Within r2SCAN meta-GGA, Ru2Rh3Pt [Cmcm, No. 63] is found to have an EFG Vzz (Pt) of 2.63 ×10²¹ V/m² and a quadrupole asymmetry parameter for platinum of 0.05. Recoil-free γ-ray resonance absorption by iridium-193 in Ba3IrZn [P21/m, No. 11] was studied in r2SCAN+rVV10, where its Ir Mössbauer ΔEQ equals -2.33 mm/s, its EFG Vzz (Ir) equals -15.0 ×10²¹ V/m² and its quadrupole asymmetry parameter for iridium equals 0.25. Within r2SCAN with HSE06 band edges, Cl at the O position in Nb2O5 [P1, No. 1] (crystallographic site 1a located at 0.62, 0.4, 0.85) (remark: further charges may be stable) is found to have a classical activation barrier to radiationless hole capture at a centre of charge 0 of 2.14 eV. GaN/In0.125Al0.6875Ga0.1875N, pseudomorphic on ZnO(10−10) was studied in HSE06 with spin–orbit coupling (remark: the electron barrier from the first layer into the second missed its lab check), where its calculated band gap of In0.125Al0.6875Ga0.1875N equals 3.706 eV. Within r2SCAN meta-GGA, TiIr2Cu [P4/mmm, No. 123] is found to have an EFG Vzz (Ir) of 15.0 ×10²¹ V/m² and a quadrupole asymmetry parameter for iridium of 0.49. Within r2SCAN meta-GGA, SrTiTeO6 [P312, No. 149] is found to have a root-mean-square displacement of strontium along the c axis at 298 K of 0.076 Å, a square root of the mean-square displacement (MSD) of Sr along an axis normal to c at 298 K of 0.097 Å, a root-mean-square displacement of titanium along the c axis at 298 K of 0.101 Å, a square root of the mean-square displacement (MSD) of Ti along an axis normal to c at 298 K of 0.066 Å, a root-mean-square displacement of tellurium along the c axis at 298 K of 0.076 Å and a square root of the mean-square displacement (MSD) of Te along an axis normal to c at 298 K of 0.061 Å. RuNbO4 [I41md, No. 109] was studied in r2SCAN meta-GGA, where its spin-wave bandwidth equals 177 meV, its spin-wave stiffness equals 116 meV Å² and its Aex equals 0.69 pJ/m. Within r2SCAN+rVV10 shifted to the HSE06 gap, C16H10BrFO [P-1, No. 2] is found to have an Abbe number (νd) of 6.9. Recoil-free γ-ray resonance absorption by iridium-193 in UIr2Si2 [I4/mmm, No. 139] was studied in r2SCAN meta-GGA, where its Ir Mössbauer ΔEQ equals -1.46 mm/s, its EFG Vzz (Ir) equals -9.47 ×10²¹ V/m² and its quadrupole asymmetry parameter for iridium equals 0.00. Within r2SCAN meta-GGA, Ruddlesden–Popper Sr3Ir2O7 [I4/mmm, No. 139] is found to have a Fermi-level density of states g(EF) in the presence of SOC of 0.39 per eV per atom. ordered Sc0.25Al0.75N [Cm, No. 8] was studied in r2SCAN meta-GGA (remark: signs depend on the cell's orientation), where its electronic contribution to the Pockels coefficient r33 equals -0.02 pm/V. Within r2SCAN with HSE06 band edges, interstitial Bi in tetragonal scheelite BiVO4 (defect formation energy minimized over growth conditions) is found to have a formation energy in the +2 charge state with the Fermi level at the valence band maximum of -0.35 eV. Within HSE06 with spin–orbit coupling, electrons in half-Heusler TiIrSb [F-43m] is found to have an absolute Seebeck coefficient S(T = 900 K) at doping level N = 1e+18 cm⁻³ of -806 μV K⁻¹, an absolute Seebeck coefficient S(T = 900 K) at doping level N = 1e+19 cm⁻³ of -609 μV K⁻¹, an absolute Seebeck coefficient S(T = 900 K) at doping level N = 1e+20 cm⁻³ of -411 μV K⁻¹ and an absolute Seebeck coefficient S(T = 900 K) at doping level N = 1e+21 cm⁻³ of -221 μV K⁻¹. Zr3Ir2PdZnAl2 [Amm2, No. 38] was studied in r2SCAN meta-GGA, where its EFG Vzz (Ir) equals 42.1 ×10²¹ V/m², its quadrupole asymmetry parameter for iridium equals 0.14, its magnitude of the Ir quadrupole coupling constant equals 830 MHz and its Ir NQR frequency ν_NQR (highest line) equals 416 MHz. Within r2SCAN with HSE06 band edges, W on Nb's site in Ba3ZnNb2O9 [P-3m1] (in the growth that favours it most) (remark: further charges may be stable) is found to have a formation energy in the +1 charge state with the Fermi level at the valence band maximum of -3.29 eV and a formation energy in the 0 charge state with the Fermi level at the valence band maximum of 0.38 eV. Within r2SCAN+rVV10, CsKBaCdBi2 [Pmc21, No. 26] is found to have a Fermi-level density of states g(EF) in the presence of SOC of 0.012 per eV per atom. Within r2SCAN+rVV10, the interface between Sn(100) and LaOBr(001) is found to have an interface spacing of 3.45 Å. Within r2SCAN meta-GGA, La2AlGe [Amm2, No. 38] is found to have a ρλ along the worst axis of 68.6 ×10⁻¹⁶ Ω m². Hf at the Al position paired with an O monovacancy in theta-Al2O3 was studied in HSE06 hybrid DFT (remark: Hf_Al–v_O(+3) is lower with its parts further apart), where its E_bind (Hf_Al[+] + V_O[2+] ⇌ (Hf_Al–V_O)[3+], positive means attraction) equals -1.27 eV. Within r2SCAN meta-GGA, ordered CdGeAs0.5P1.5 [C2, No. 5] is found to have a square root of the a-axis mean-square displacement of Cd at 298 K of 0.119 Å, an rms vibrational amplitude of Cd in the b direction at 298 K of 0.113 Å, a root-mean-square displacement of cadmium along the c axis at 298 K of 0.112 Å, a square root of the a-axis mean-square displacement of Ge at 298 K of 0.086 Å, an rms vibrational amplitude of Ge in the b direction at 298 K of 0.089 Å and a root-mean-square displacement of germanium along the c axis at 298 K of 0.088 Å. Within r2SCAN with spin–orbit coupling, positive charge carriers (holes) in 8H-SiC [P63mc, No. 186] is found to have a (PF/τ)_max (600 K) of 34 ×10¹⁰ W/(m K² s) and a (PF/τ)_max (900 K) of 60 ×10¹⁰ W/(m K² s). Within r2SCAN meta-GGA, CoAl2Cr3S8 [R3m, No. 160] is found to have an antiferromagnetic transition temperature of 157 K, a magnetic transition temperature (MFA) of 260 K, a ΘCW of -37 K and a lowest magnon propagation speed of 5.9 km s⁻¹. KRuV2O8 [C2/m, No. 12] was studied in r2SCAN shifted to the HSE06 gap, where its calculated optical absorption onset relative to Eg equals 0.01 eV, its photon energy at which the direct absorption coefficient reaches 10 μm⁻¹ equals 2.58 eV, its optical absorption coefficient for vertical transitions at a wavelength of 589 nm equals 0.00 per μm and its ideal PCE at 0.5 μm absorber thickness (direct transitions only) equals 16.1 %. RbFeIrAs2 [I-4m2] was studied in r2SCAN meta-GGA, where its EFG Vzz (Fe) equals 0.75 ×10²¹ V/m².